Computed values

At the r2SCAN+rVV10 with HSE06 band edges level, a bilayer with ZrSeS on top of MoSe2 (remark: this method failed a lab check: barrier for holes) shows a valence band step from ZrSeS to MoSe2 of 0.597 eV.
According to r2SCAN+rVV10 with HSE06 band edges, a bilayer with In2Se3-oct on top of PbFI (remark: this method failed a lab check: barrier for holes) has a valence band step from In2Se3-oct to PbFI of -0.113 eV.
At the r2SCAN+rVV10 with HSE06 band edges level, a bilayer with Sb2Te3 on top of ZrSeS (remark: this method failed a lab check: barrier for holes) shows a valence band step from Sb2Te3 to ZrSeS of -0.935 eV.
According to r2SCAN+rVV10 with HSE06 band edges, a bilayer with WSi2N4 on top of Bi2Te2Se (remark: this method failed a lab check: barrier for holes) has a valence band step from WSi2N4 to Bi2Te2Se of 0.0886 eV.
According to r2SCAN+rVV10 with HSE06 band edges, a bilayer with BN on top of GaSe (remark: this method failed a lab check: barrier for holes) has a valence band step from BN to GaSe of 0.368 eV.
At the r2SCAN+rVV10 with HSE06 band edges level, a bilayer with PdS2 on top of WS2 (remark: this method failed a lab check: barrier for holes) shows a valence band step from PdS2 to WS2 of 0.360 eV.
At the r2SCAN+rVV10 with HSE06 band edges level, Mo0.5W0.5S2 on MoSTe (remark: this method failed a lab check: barrier for holes) shows a valence band step from Mo0.5W0.5S2 to MoSTe of 1.25 eV.
At the r2SCAN+rVV10 with HSE06 band edges level, a bilayer with MoTeS on top of GaSe (remark: this method failed a lab check: barrier for holes) shows a valence band step from MoTeS to GaSe of -0.138 eV.